{"compound": "(101̄1)-oriented Cs₃Ag surface", "space_group": "P6̄m2", "method": "r2SCAN", "γ_surf [J m⁻²]": 0.1}
{"compound": "(101̄4)-oriented SrW₆Br₆Cl₈ surface", "space_group": "R3̄", "method": "r2SCAN", "γ_surf [J m⁻²]": 0.2}
{"compound": "K2Cd2(SO4)3", "space_group": "P213", "system": "(111) surface", "method": "r2SCAN", "remark": "perhaps lowered by a distortion", "γ_surf [J m⁻²]": 0.6}
{"compound": "Ir2B", "space_group": "P63/mmc", "system": "(0001) surface", "method": "r2SCAN", "γ_surf [J m⁻²]": 2.1}
{"compound": "(101)-oriented LiZnTiVN₄ surface", "space_group": "I4̄", "method": "r2SCAN", "γ_surf [J m⁻²]": 1.5}
{"compound": "(010)-oriented osmium ditelluride surface", "space_group": "Pnnm", "method": "r2SCAN", "γ_surf [J m⁻²]": 1.1}
{"compound": "(211)-oriented CaIn₄Sn₄ surface", "space_group": "I4/mmm", "method": "r2SCAN", "γ_surf [J m⁻²]": 0.3}
{"compound": "(112)-oriented ordered Ge₀.₅Si₀.₅Se₂ surface", "space_group": "I4̄", "method": "r2SCAN+rVV10", "γ_surf [J m⁻²]": 0.6}
{"compound": "(101̄0)-oriented In₃BrCl₃ surface", "space_group": "R3c", "method": "r2SCAN+rVV10", "remark": "perhaps lowered by a distortion", "γ_surf [J m⁻²]": 0.3}
{"compound": "(210)-oriented LiAu₂Sn surface", "space_group": "Fm3̄m", "method": "r2SCAN", "γ_surf [J m⁻²]": 0.6}
{"compound": "(112)-oriented Mg₄HgCd₃Zn₄As₈ surface", "space_group": "C2/c", "method": "r2SCAN", "γ_surf [J m⁻²]": 0.4}
{"compound": "double perovskite Cs2AgInF6", "space_group": "Fm-3m", "system": "(110) surface", "method": "r2SCAN", "γ_surf [J m⁻²]": 0.4}
{"compound": "(112̄2)-oriented Hf₂O surface", "space_group": "P3̄1m", "method": "PBEsol", "γ_surf [J m⁻²]": 2.0}
{"compound": "(101̄)-oriented ordered Cd₀.₃₇₅Zn₀.₆₂₅Br₂ surface", "space_group": "P2/m", "method": "r2SCAN+rVV10", "γ_surf [J m⁻²]": 0.2}
{"compound": "(112)-oriented Sn₅PoTe₄ surface", "space_group": "I4/m", "method": "r2SCAN+rVV10", "γ_surf [J m⁻²]": 0.4}
{"compound": "(311)-oriented zincblende Sn₀.₅Ge₀.₅ surface", "method": "r2SCAN", "γ_surf [J m⁻²]": 1.0}
{"compound": "(303̄2)-oriented Hf₃CuBe₂Ge₃ surface", "space_group": "P6̄2m", "method": "r2SCAN", "γ_surf [J m⁻²]": 1.8}
{"compound": "(201̄)-oriented scandium sesquisulfide surface", "space_group": "C2/m", "method": "r2SCAN", "γ_surf [J m⁻²]": 0.4}
{"compound": "(201)-oriented BaBi₃O₄SeI surface", "space_group": "C2/m", "method": "r2SCAN", "γ_surf [J m⁻²]": 0.3}
{"compound": "(0001)-oriented LaBi₂Te₄I surface", "space_group": "R3m", "system": "same orientation, cut at a different position", "method": "r2SCAN+rVV10", "γ_surf [J m⁻²]": 0.2}
{"compound": "(201̄)-oriented Hf₈C₄N₃ surface", "space_group": "C2/m", "method": "r2SCAN", "γ_surf [J m⁻²]": 1.9}
{"compound": "ScTi2Os3", "space_group": "P4/mmm", "system": "(110) surface", "method": "PBEsol", "γ_surf [J m⁻²]": 2.9}
{"compound": "(111)-oriented FeNi₂Pt surface", "space_group": "P4₂/mmc", "method": "r2SCAN", "γ_surf [J m⁻²]": 2.2}
{"compound": "(110)-oriented ordered InSb₀.₅As₀.₅ surface", "space_group": "P4̄m2", "method": "r2SCAN+rVV10", "γ_surf [J m⁻²]": 0.7}
{"compound": "Ge3As4", "space_group": "I-42m", "system": "(213) surface", "method": "r2SCAN", "γ_surf [J m⁻²]": 0.7}
{"compound": "LiNbGa2", "space_group": "P4/mmm", "system": "(311) surface", "method": "r2SCAN", "γ_surf [J m⁻²]": 1.6}
{"compound": "(100)-oriented oxygen difluoride surface", "space_group": "Aea2", "method": "r2SCAN", "γ_surf [J m⁻²]": 0.0}
{"compound": "(100)-oriented rocksalt indium(III) nitride surface", "space_group": "Fm3̄m", "method": "r2SCAN", "γ_surf [J m⁻²]": 1.0}
{"compound": "(111̄)-oriented NbSeBr₃ surface", "space_group": "P2/c", "method": "r2SCAN+rVV10", "γ_surf [J m⁻²]": 0.2}
{"compound": "(021)-oriented ReMn₂B surface", "space_group": "Cmcm", "method": "r2SCAN", "γ_surf [J m⁻²]": 2.5}
{"compound": "(101̄1)-oriented K₂Ba₆Cd₇Sn₉Ge₃₀ surface", "space_group": "R3", "method": "r2SCAN+rVV10", "remark": "may be polar", "γ_surf [J m⁻²]": 0.8}
{"compound": "(001)-oriented PbGeO₄ surface", "space_group": "I4₁/a", "method": "r2SCAN", "γ_surf [J m⁻²]": 0.8}